r2SCAN+U predicts that the (121) surface of VO (space group Pmmn) has a surface energy of 1.98 J/m².
DFT-r2SCAN gives the Ni2W3N (211) surface (space group P4_132) (no spin) a surface energy of 3.13 J/m².
DFT-r2SCAN gives ZnBa (space group Pm-3m) a volume of 34.0 Å³ per atom.
DFT-r2SCAN predicts that Cu2MgSm2 (space group P4/mbm) has a volume of 22.4 Å³ per atom.